First-principles data

| Compound | Space group | Method | Remark | Computed energy band gap [eV] |
|---|---|---|---|---|
| C$_5$H$_7$BrO$_2$ | No. 19 | r2SCAN+rVV10 | - | 3.99 |
| B$_{12}$H$_{12}$Sn | No. 15 | HSE06 | - | 4.31 |
| Ni17O4(AsO6)2(AsO4)4 | P2/m | HSE06 | - | 3.78 |
| PrSO4Cl | No. 14 | HSE06 | 4f levels left out | 6.27 |
| lithium scandium arsenide Li$_3$ScAs$_2$ | No. 164 | HSE06 | - | 0.27 |
| Sr8MgPd2 | C2/m | r²SCAN | - | 0.00 |
| Cu2InF8 | C2/m | HSE06 | - | 0.00 |
| AsCuOSe | No. 4 | HSE06 | - | 1.67 |
| rubidium niobium vanadium oxide RbNbV$_2$O$_8$ | No. 62 | HSE06 | - | 4.00 |
| BaLi$_2$O$_4$Si | No. 185 | HSE06 | - | 6.31 |
| MnRb2CsH6 | No. 225 | HSE06 | - | 1.99 |
| C$_{15}$H$_{12}$Ag$_2$N$_4$O$_6$S | No. 2 | HSE06 | - | 3.47 |